{"compound": "Sr₃RhTi₂O₉", "space_group": "P-3m1", "method": "r2SCAN", "remark": "has imaginary modes", "wavenumber of the most imaginary phonon mode [cm⁻¹]": -67}
{"compound": "wurtzite-derived magnesium germanium nitride", "system": "holes in the valence band", "method": "r2SCAN + spin-orbit coupling", "thermopower at 900 K for a doping level of 1e+18 cm⁻³ [μV K⁻¹]": 781, "thermopower at 900 K for a doping level of 1e+19 cm⁻³ [μV K⁻¹]": 582, "thermopower at 900 K for a doping level of 1e+20 cm⁻³ [μV K⁻¹]": 387, "thermopower at 900 K for a doping level of 1e+21 cm⁻³ [μV K⁻¹]": 208}
{"compound": "AgAuTe", "space_group": "C2/m", "method": "r2SCAN + spin-orbit coupling", "remark": "The undoped crystal's own electrons and holes change the coefficient by 10 μV/K or more up to 10²¹ per cm³ at 300 K, up to 10²¹ at 600 K and up to 10²¹ at 900 K, and the second set's often at heavier doping and lower temperature too. Those values hang on the overlap, and on giving electrons and holes the same relaxation time. r2SCAN can close a real gap. HSE06 gives these bands no gap", "relaxation-time-normalized electrical conductivity of the undoped crystal at 300 K [×10¹⁸ per Ω m s]": 83, "relaxation-time-normalized electrical conductivity of the undoped crystal at 600 K [×10¹⁸ per Ω m s]": 84, "relaxation-time-normalized electrical conductivity of the undoped crystal at 900 K [×10¹⁸ per Ω m s]": 87}
{"compound": "KGdMo2O8", "space_group": "P-1", "method": "r2SCAN", "phonon contribution to the Helmholtz free energy (T = 50 K) [meV per atom]": 67, "phonon contribution to the Helmholtz free energy (T = 100 K) [meV per atom]": 64, "phonon contribution to the Helmholtz free energy (T = 200 K) [meV per atom]": 52, "phonon contribution to the Helmholtz free energy (T = 298 K) [meV per atom]": 33, "phonon contribution to the Helmholtz free energy (T = 600 K) [meV per atom]": -64, "phonon contribution to the Helmholtz free energy (T = 1000 K) [meV per atom]": -246}